{"compound": "Ni6CuAu", "space_group": "P2/c, #13", "system": "periodic 2/2 multilayer", "method": "MACE-MPA-0 (machine-learned potential)", "mean atomic volume [Å3/atom]": 11.9}
{"compound": "CoNiSi2", "space_group": "P21/m", "system": "1 + 1 superlattice", "method": "PBEsol", "mean atomic volume [Å3/atom]": 11.6}
{"compound": "Ti2Si", "space_group": "P4/nmm, #129", "method": "LDA", "mean atomic volume [Å3/atom]": 14.9}
{"compound": "CsRbH2Te2", "space_group": "Pm, #6", "system": "periodic 1/1 multilayer", "method": "r2SCAN", "mean atomic volume [Å3/atom]": 37.9}
{"compound": "Pd4Si", "space_group": "Cmmm, #65", "method": "SOGGA", "mean atomic volume [Å3/atom]": 14.7}
{"compound": "KAlSb", "space_group": "C2/m, #12", "method": "PET-OMAD-S (machine-learned potential)", "mean atomic volume [Å3/atom]": 32.1}
{"compound": "W8CoNi", "space_group": "P4/n, #85", "system": "periodic 2/2 multilayer", "method": "PBEsol", "mean atomic volume [Å3/atom]": 14.8}
{"compound": "LaNiSnSi", "space_group": "Cmcm, #63", "method": "PET-OMat-S (machine-learned potential)", "mean atomic volume [Å3/atom]": 20.9}
{"compound": "In2GaAlSb4", "space_group": "Cm, #8", "method": "PET-OMAD-S (machine-learned potential)", "mean atomic volume [Å3/atom]": 31.7}
{"compound": "TaCoMo", "space_group": "P-4m2, #115", "system": "periodic 2/2 multilayer", "method": "r2SCAN", "mean atomic volume [Å3/atom]": 14.7}
{"compound": "Sc2Ag2Cu2InGa", "space_group": "P-4m2, #115", "system": "periodic 1/1 multilayer", "method": "LDA", "mean atomic volume [Å3/atom]": 15.9}
{"compound": "CaYSeS", "space_group": "P4/mmm, #123", "system": "periodic 3/3 multilayer", "method": "r2SCAN", "mean atomic volume [Å3/atom]": 23.2}